Computed values

optB88-vdW//rev-vdW-DF2 predicts that cyclo[CH2CH2CH2CHCHCH]* on Ir(111) (remark: the same calculation in rev-vdW-DF2 missed its lab check) has a ΔE_form (ref. CH4(g) and H2(g)) of 3.86 eV. HSE06 on r2SCAN geometries predicts that an H atom (nearest O at 0.967 and 2.61 Å; its O has Zn at 1.95 Å (which has 3 O), Zn at 2.07 Å (4 O), In at 2.58 Å (5 O)) at an O vacancy holding two H (charge +1; as one H on metal and a hydroxyl; the missing O was bonded to 1 In, 1 Ga and 1 Zn; nearest metals Ga at 1.7 Å, Zn at 2.0 Å, Zn at 2.9 Å, In at 3.0 Å and In at 3.6 Å) in amorphous InGaZnO4 of low density (5.24 g/cm³) (remark: a learned potential made the glass) has an atomic s spin population ρs in the PAW sphere of 0.000 electrons. PBEsol ΔSCF on r2SCAN+rVV10 geometries predicts that a Mo atom (in Cl3MoO; bonded to O and 3 Cl, and to 2 Cu of the surface) of the adsorbed product of the step MoOCl4 → MoOCl3* + Cl* on bare Cu(111) surface (coverage 1.14 per nm²) (remark: not checked against measurements; may be in another magnetic state; the product may have lower forms; less sure for a transition metal in a compound) has a vacuum-referenced Mo 3d5/2 BE shift (WF of the adsorbate-free surface added) from Mo coordinated to O and 4 Cl in MoOCl4 vapor of -5.90 eV. hybrid DFT (HSE06) gives a beryllium dopant on a silicon site in alpha-quartz silicon dioxide (charge -1, spin 1/2, about C1 symmetry, nucleus: Si with 4 O at 1.61 to 1.63 Å, 3.51 Å from the atom with the most spin) (remark: the isotropic part lacks core polarization) a ²⁹Si A-tensor principal component of least magnitude of 11.8 MHz, a ²⁹Si hyperfine parameter A2 (principal values ordered by magnitude) of 17.0 MHz and a ²⁹Si A-tensor eigenvalue of greatest magnitude of 17.4 MHz. r2SCAN+rVV10//rev-vdW-DF2 gives cyclo[CH(Si)CHCHCHCH] adsorbed on Ni/Si-terminated NiSi(111) (remark: the same calculation in rev-vdW-DF2 missed its lab check) a reaction energy to form it from the gases SiH4, CH4 and H2 of 4.66 eV. transition-state theory on r2SCAN+rVV10 predicts that the reaction O-H* + MoOCl4 → O-MoOCl3* + HCl at a full inhibitor layer of aniline (bound by aniline + OH* → C6H6N* + H2O; 4.5 per nm²) on amorphous Al2O3 with 7.2 OH/nm² (1.11 nm² cell, gas at 10 Pa) (remark: not checked against measurements; from a constrained structure, not a true saddle; one patch of a glass that a learned potential made; the slab has a lower form; with estimated vibrations) has a log10 γ (γ = reaction probability per collision) at 400 °C of -23.1. rev-vdW-DF2 with HSE06 band edges predicts that Sn on C's site in C (Fd-3m) (with the pure elements as reservoirs) (remark: not converged with the cell's size; not checked against measurements) has an E_form (EF at midgap) of 13.91 eV and a ground-state defect charge for EF − EV = Eg/2 of 0.00 e. r2SCAN+rVV10 predicts that a Pbcn ZrO2 (001) slab in vacuum (6 cation layers) (indexed on a 5.0 × 5.6 × 5.2 Å cell, with 1 H2O taken up on each face per 28 Å² cell) (remark: not checked against measurements; the Pbcn crystal isn't quite a minimum; it may have no barrier to the lower form; only metastable) has a mean bond length in cation plane 1 from each surface, averaged over both sides of 2.099 Å, a mean bond length in cation plane 2 from each surface, averaged over both sides of 2.124 Å and a mean bond length in cation plane 3 from each surface, averaged over both sides of 2.114 Å.